Computed values

| Crystal | System | Method | Remark | EB(Ga 2p3/2) (adsorbate-free surface E_vac = 0, calibrated to one experimental line) [eV] |
|---|---|---|---|---|
| clean (010) surface of β-Ga2O3 | surface Ga atom (bonded to 3 O, and to Mo of the adsorbate; level with the adsorbate-free surface's top heavy atom) beside intact adsorbed Mo(CO)6, at a coverage of 0.73/nm² | PBEsol ΔSCF on r2SCAN+rVV10 geometries | its lab check passed, but had no case like this; the surface is metastable, as it has a lower form; its calibration, in a metal, may not carry over | 1123.67 |
| GaAs(110) (clean surface) | surface Ga atom (bonded to 3 As, and to Cl of the adsorbate; 0.2 Å below the adsorbate-free surface's top heavy atom) beside reacted Cl2 (split into Cl (on As) and Cl (on Ga)), at a coverage of 0.74/nm² | HSE06 ΔSCF on r2SCAN+rVV10 geometries | its lab check passed, but had no case like this; its calibration, in a metal, may not carry over; other products may be lower | 1121.99 |